Calculated properties

Task: estimate the GGA-PBEsol result for tantalum on the niobium site (6-fold site) in AlNb2TiC3 [No. 160] (1 of 8 replaced).
Answer: N(E) within ~0.4 eV of EF 0.433 states/eV per atom

Q: What does GGA-PBEsol give for BiSrAs [No. 15] (remark: doubtful)?
A: The N(E) within ~0.4 eV of EF is 0.341 states/eV per atom.